Crystal	Space group	Case	Method	Result
Zn2Au2La	I4/mmm	-	r2SCAN+SOC	average DOS within approximately ±0.4 eV of the Fermi level 0.524 states/eV per atom
Ir5Cr	Amm2	-	GGA-PBEsol	average DOS within approximately ±0.4 eV of the Fermi level 0.895 states/eV per atom
TiF3 (titanium trifluoride)	Pm-3m	Ru_{Ti} defect, 1 of 8 replaced	GGA-PBEsol	average DOS within approximately ±0.4 eV of the Fermi level 0.475 states/eV per atom; spin polarization around the Fermi energy 89.29 %; net spin magnetization integrated over the cell 6 μ_B; largest local spin magnetic moment μ_spin 0.774 μ_B
Al7Mg4Ge	C2	closely spaced dopants	HSE06	average DOS within approximately ±0.4 eV of the Fermi level 0.377 states/eV per atom